First-principles data

We ran LDA on a 2D slab of SnSb2Te4 (bilayer, 180° twist, Te on top of Te) and found that its calculated bandgap energy is 0.51 eV.

When a 2D slab of titanium(IV) telluride (TiTe2) (bilayer, one layer rotated by 180°, Te over deeper-lying Te) is calculated with LDA, the calculated bandgap energy is 0.00 eV.